{"compound": "NaICl2", "space_group": "C2/c", "system": "-1% equibiaxial strain in (001)", "method": "PBE0", "minimum optical phonon frequency ω_min at the Γ point (imaginary modes negative) [cm-1]": 31.19}
{"compound": "ScN", "space_group": "P4_2/mnm", "measured": "ScN (B1, Fm-3m): density 4.21 g/cm³", "method": "DFT-HSE06", "mass per unit volume [g/cm³]": 3.318, "avg. NN distance rNN [Å]": 2.087, "unit-cell parameter a [Å]": 5.762, "cell length c [Å]": 3.556, "average distance from Sc to its 4 nearest neighbors [Å]": 2.097}
{"compound": "Mo3SnS7Te", "space_group": "P3m1", "system": "-0.5% uniaxial strain along [1-100]", "method": "r2SCAN+D3(BJ)", "mean lateral strain ε_lat [%]": 0.110}
{"compound": "BaSr5Si2O10", "space_group": "Fmm2", "method": "DFT-HSE06", "calculated bandgap [eV]": 5.22}
{"compound": "ScNbS4", "space_group": "P2/c", "method": "SevenNet-l3i5 (machine-learned potential)", "ΔHf [eV/atom]": -1.16}
{"compound": "TaNbMo2", "space_group": "C2/m", "method": "SevenNet-0 (machine-learned potential)", "minimum optical phonon frequency ω_min at the Γ point (imaginary modes negative) [cm-1]": 71.96}
{"compound": "Ga5AlSb6", "space_group": "C222", "method": "DFT-r2SCAN", "effective mass of electrons [m_0]": 0.04}
{"compound": "TiAs2O6Br2", "space_group": "P-3", "method": "rVV10", "remark": "doubtful", "hole effective mass mh* harmonically averaged over directions [m_0]": 2.248}
{"compound": "H4GeNCl3", "space_group": "R3", "method": "r2SCAN+D3(BJ)", "remark": "without LO-TO splitting", "highest optical phonon frequency at Γ [cm-1]": 3417}
{"compound": "Ba2HgO3", "space_group": "R-3m", "method": "mBJ", "calculated smallest valence-to-conduction band gap at the same k-point [eV]": 3.546}
{"compound": "Sc2Co3Ga", "space_group": "R-3m", "system": "-1% uniaxial strain along [1-100]", "method": "DFT-PBEsol", "atomic volume [Å3/atom]": 13.6}
{"compound": "SrCdAg5", "space_group": "I-4m2", "method": "TM", "atomic volume [Å3/atom]": 20.3}
{"compound": "KLiSeO4", "space_group": "F-43m", "method": "DFT-r2SCAN", "atomic volume [Å3/atom]": 18.5}
{"compound": "HfZrSi2O8", "space_group": "I-4", "system": "-2.4% equibiaxial strain in (001)", "method": "DFT-r2SCAN", "out-of-plane strain ε⊥ for the (001) orientation [%]": 2.360}
{"compound": "Zr3MnO", "space_group": "Pm-3m", "method": "DFT (LDA)", "DOS near EF (about ±0.2 eV) [states/eV per atom]": 0.912, "spin polarisation in the vicinity of the Fermi level [%]": -14.23, "largest local spin magnetic moment μ_spin [μ_B]": 3.160}
{"compound": "In2Al3P2Sb3", "space_group": "R3m", "system": "under an applied pressure of 0.5 GPa", "method": "DFT-PBEsol", "minimum optical phonon frequency ω_min at the Γ point (imaginary modes negative) [cm-1]": 28.33}